Computed values

Task: estimate the r²SCAN+U result for a (31-1)-oriented surface of Rb$_2$LiVCl$_6$ in No. 12 (terminated by 2 Cl over Rb$_2$LiVCl$_2$).
Answer: filled surface states above valence top 0.17 eV and tensile surface stress averaged over directions 0.0 N/m

Q: What does DFT (r2SCAN) give for a (11-1)-oriented surface of silver lanthanum tungstate in No. 12 (terminated by 2 O over WO)?
A: The filled surface states above valence top is 0.28 eV and the tensile surface stress averaged over directions is 1.8 N/m.